DFT results

| crystal | symmetry | case | theory | remark | phonon frequency at 50% cumulative lattice thermal conductivity [THz] | phonon mean free path at 50% cumulative thermal conductivity [nm] |
|---|---|---|---|---|---|---|
| ZnInGaO4 | R3m | point defect Mn(In), ordered cell, q = +1, 3 unpaired spins, no phonon-electron scattering, n_def = 1e20 cm⁻³, 300 K, BTE-RTA | r2SCAN + T-matrix and Boltzmann transport | this method missed its lab check on dopants that give free carriers; the defect's scattering is probably a little low; leaves out scattering by the defect's spin or reorientation; the change in the bonds probably reaches beyond the atoms calculated; the real, disordered material conducts heat much less well | 1.7 | 190 |
| 4H-SiC | - | point defect Fe(Si), 4H phase, Si h site, +2 charge state with 2 unpaired electrons, 1×10²⁰ defects per cm³, without scattering by free carriers, at 300 K in the relaxation time approximation | r2SCAN + T-matrix and Boltzmann transport | this method missed its lab check on dopants that give free carriers; the defect's scattering is probably a little low; leaves out scattering by the defect's spin or reorientation | 3.3 | 1300 |
| bixbyite In2O3 | Ia-3 | Fe on In's site, S6-symmetric In site, charge +1, 4 unpaired electrons, no free-carrier scattering, 1e20 defects/cm³, 300 K, relaxation-time approximation | PBEsol (partly with r2SCAN force constants) + T-matrix and Boltzmann transport | the same calculation in r2SCAN missed its lab check on dopants that give free carriers; the defect's scattering is probably a little low; leaves out scattering by the defect's spin or reorientation; the change in the bonds probably reaches beyond the atoms calculated | 1.3 | 120 |
| wurtzite AlN | P63mc | interstitial Co, charge -1, no free-carrier scattering, 1e20 defects/cm³, 300 K, relaxation-time approximation | r2SCAN + T-matrix and Boltzmann transport | this method missed its lab check on dopants that give free carriers; the defect's scattering is probably a little low | 2.9 | 500 |